* amorphous SiO$_2$ with 4.1 OH/nm², reaction Ru(acac)2(CO)2 → Ru(acac)2(CO)* + CO (Ru(acac)2(CO)2 = bis(acetylacetonato)dicarbonylruthenium) at a full inhibitor layer of (dimethylamino)trimethylsilane (bound by SiMe3(NMe2) + H* → SiC3H9* + C2H7N; 2.8 per nm²), 1.45 nm² cell, gas at 10 Pa: transition-state theory on r²SCAN+rVV10 (remark: not checked against measurements; a higher saddle may lie on the way; from a constrained structure, not a true saddle; one patch of a glass that a learned potential made; the separated products may be too high; the slab has a lower form; with estimated vibrations) log10 of the net rate per site in s⁻¹ at 150 °C, ignoring competing reactions -32.5, log10 of the net rate per site in s⁻¹ at 250 °C, ignoring competing reactions -27.0, log10 of the net rate per site in s⁻¹ at 350 °C, ignoring competing reactions -23.3
* SiMe3(NMe2) adsorbed on a free monolayer of WSe2, coverage 0.66 per nm², intact: r²SCAN+rVV10 (remark: not checked against measurements) adsorbate binding energy E$_b$ (more negative = stronger binding) -0.53 eV
* Hf$_{0.5}$Zr$_{0.5}$O$_2$ in the tetragonal P42/nmc phase with 6.25% tin substitution on the cation sublattice, clamped to the polar phase's (001) plane at -2% biaxial strain, in its own lowest orientation, one quasi-random Hf15Zr15Sn2O64 cell: r²SCAN+rVV10 (remark: the tetragonal cell is distorted, and is tetragonal only on average) ECN(Sn) 5.7, average bond length of Sn 2.049 Å, ECN(Hf) 6.2, average bond length of Hf 2.108 Å, ECN(Zr) 6.7, average bond length of Zr 2.148 Å
* bare Mo(110) substrate, ordered monolayer of the thiol C6H5F9S (R-SH → RS* + ½ H2, R = 1H,1H,2H,2H-perfluorohexyl), 3.58 molecules per nm², 1 per cell: rev-vdW-DF2 (remark: this kind of calculation missed its lab check; such tilts were far too large) tail-group tilt (from surface normal) 33 degrees
* O at the 52.2° Σ75 (3 $\bar{4}$ 0)/(2 $\bar{1}$1 10) asymmetric GB in bcc W, lowest arrangement found, 2.66 solute atoms per nm²: GGA-PBEsol (remark: not checked against measurements; the solute changed the boundary's structure; a lower structure may exist) segregation energy per solute, mean, from its most favourable site in bulk W (negative if bound) -3.30 eV
* HF adsorbed on Ni/Si-terminated NiSi(010) (axes b < a < c): r²SCAN+rVV10//rev-vdW-DF2 (remark: the same calculation in rev-vdW-DF2 missed its lab check) adsorption energy ΔE$_{ads}$ (exothermic negative) -0.28 eV
* interstitial F in amorphous InGaZnO4 (cooled at 270 K/ps), at a site where it rests at charge -1 as a fluoride ion, with F bonded to Ga at 2.05 Å, Ga at 2.07 Å, Zn at 2.12 Å, Fermi level at the conduction band minimum, against ½F2: r²SCAN (remark: a learned potential made the glass; not checked against measurements; one site in one model; includes a lasting rearrangement of the glass) defect formation energy E^f[X^q] for q = -1 -3.24 eV
* thermal Ru ALD recipe on Ru(0001) with Ru(CH$_2$CHCH$_2$)$_2$(cycloocta-1,5-diene) dosed first and NH$_3$ second, doses: 10 Pa for 2 s then 100 Pa for 10 s, with 5 s purges, cod: 1,5-cyclooctadiene: a mean-field microkinetic model on r²SCAN+rVV10//rev-vdW-DF2 (worse than guessing on published processes) (remark: this model missed its lab check; the model has no sink for the precursor's carbon, so any that stays limits growth; no growth of Ru, with solid C favoured; that may be false, as this functional puts deposition too far uphill) net per-cycle Ru growth at 100 °C 0.00 atoms/nm², net per-cycle Ru growth at 200 °C 0.00 atoms/nm², net per-cycle Ru growth at 300 °C 0.00 atoms/nm², net per-cycle Ru growth at 400 °C 0.010 atoms/nm²
* Si(100)-(2×1), with one H on each dimer atom, carrying the product of Si-H* + MoCl5 → Si-MoCl4* + HCl, reaction MoCl4* + H2 → MoHCl3* + HCl, 1.18 nm² cell, gas at 10 Pa: transition-state theory on rev-vdW-DF2//r²SCAN+rVV10 (remark: not checked against measurements) Arrhenius parameter E$_a$ for the rate constant from the adsorbed state at 250 °C 0.83 eV, log10 of the surface reaction rate constant relative to the adsorbed state, k in s⁻¹, T = 250 °C 1.2, log10 of the reverse rate constant in s⁻¹ at 250 °C 10.9, E$_a$,des of the gaseous product at 250 °C (Arrhenius) 0.12 eV, log10[k$_{des}$(product) (s⁻¹)] at 250 °C 12.7, log10 of the reaction probability at 250 °C -11.1
* 4H-SiC (P63mc), Ge on Si's site, 4H polytype, hexagonal (h) Si site, neutral, 1e20 defects/cm³, 300 K, relaxation-time approximation: PBEsol (partly with r²SCAN force constants) + T-matrix and Boltzmann transport (remark: the same calculation in r2SCAN missed its lab check) phonon frequency at 50% cumulative lattice thermal conductivity 3.1 THz, mean free path below which phonons carry 50% of the heat 970 nm
* cubic C (Fd$\bar{3}$m, no. 227), substitutional W atom: HSE minimum W–C interatomic distance in charge state +2 1.81 Å, off-centre displacement of the W atom at charge +2 0.54 Å, minimum W–C interatomic distance in charge state +1 1.84 Å, off-centre displacement of the W atom at charge +1 0.08 Å, minimum W–C interatomic distance in charge state 0 1.85 Å, off-centre displacement of the W atom at charge 0 0.03 Å
* zircon-type HfSiO$_4$, Si vacancy, charge -2, spin 1, about C2 symmetry, nucleus: Si with 4 O at 1.62 to 1.63 Å, 3.4 Å from the atom with the most spin, mean of 2 alike: PBEsol on HSE06 geometries (remark: this charge is never the stable one) spin density integrated over the atom's Voronoi cell 0.000 electrons
* gaseous [InBr3]2, name: indium tribromide dimer: ωB97M-V//ωB97X-D3(BJ) Br 4p AO contribution to the ionized MO (vertical ionization) 98 %, r$_{rms}$ of the orbital vacated on vertical ionisation 1.8 Å
* alpha-Al$_2$O$_3$, pair made of N at the O position and an O vacancy, in the lowest form on its migration path: DD-r²SCAN (remark: a rival form or path lies close; not checked against measurements) min eig(P$_{ij}$), elastic dipole tensor, q = -1, E$_F$ − E$_{VBM}$ = 0 (positive for expansion) -2.8 eV, intermediate principal value of the elastic dipole tensor (positive = expansive) for charge state -1, Fermi level at the VBM 3.6 eV, elastic dipole tensor, max. principal value (q = -1, E$_F$ at VBM, > 0 for expansion) 9.0 eV
* MoOCl$_4$ adsorbed on the bare (111) facet of Rh, coverage 1.01 per nm², intact: vdW-DF2 (remark: at best metastable, as a reacted form is lower in r2SCAN+rVV10) shortest adsorbate–surface Cl–Rh distance 2.49 Å
* rutile SnO2 (P42/mnm), Na on Sn's site, charge -3, no free-carrier scattering, 1e20 defects/cm³: r²SCAN + T-matrix and Boltzmann transport (remark: this method missed its lab check on dopants that give free carriers; the defect's scattering is probably a little low; the change in the bonds probably reaches beyond the atoms calculated) average phonon-defect scattering rate at 1.5 THz 1.6 ns⁻¹, average phonon-defect scattering rate at 2 THz 5.2 ns⁻¹, average phonon-defect scattering rate at 3 THz 56 ns⁻¹, average phonon-defect scattering rate at 4 THz 95 ns⁻¹, average phonon-defect scattering rate at 6 THz 170 ns⁻¹, average phonon-defect scattering rate at 8 THz 110 ns⁻¹